| formula | case | functional | remark | distance from the attacked C to the double bond's other C [Å] | C–O distance (attacked atom to the molecule's O) [Å] | separation of the migrating hydrogen from the molecule-derived oxygen [Å] | distance from the double bond's other C to the transferred H [Å] |
|---|---|---|---|---|---|---|---|
| a-C:H (36 at.% H, C₉₆H₅₄) | reaction C=C + H2O → C(OH)-CH of one molecule with one C=C bond, at one 1.37 Å bond picked for a low product, with the attacked C bonded to 1 H and 2 C, and the double bond's other C to 3 C at angles of 108° and 127° to the bond, in the product | r²SCAN+rVV10 | the glass is a bond-switching model | 1.64 | 1.41 | 2.51 | 1.07 |